First-principles data

Q: What does transition-state theory on r2SCAN+rVV10 (no better than guessing on published processes) give for the initial uptake of HfCl4 after the inhibitor trimethoxy(propyl)silane (100 Pa; a full layer wherever it stays) on Si(100)-(2×1):H with one H per dimer atom versus amorphous SiO₂ with 4.1 OH nm⁻² (partial pressure of the precursor: 10 Pa) (remark: this method missed its lab check on sticking probabilities; first steps on ideal surfaces, not a film's selectivity; one patch of a glass that a learned potential made; the limits are for a further step that takes 1 s or no time; the slab has a lower form; this approach missed its lab check on selectivity)?
A: The lower-limit uptake-rate ratio of hydrogen-passivated silicon to SiO₂ at 150 °C (log10 scale) is -20.1, the lower-limit uptake-rate ratio of hydrogen-passivated silicon to SiO₂ at 250 °C (log10 scale) is -17.1, the lower-limit uptake-rate ratio of hydrogen-passivated silicon to SiO₂ at 350 °C (log10 scale) is -15.0, the upper limit of the log10 uptake rate ratio, H-terminated Si vs. SiO₂, at 150 °C is -13.7, the upper limit of the log10 uptake rate ratio, H-terminated Si vs. SiO₂, at 250 °C is -11.9 and the upper limit of the log10 uptake rate ratio, H-terminated Si vs. SiO₂, at 350 °C is -10.7.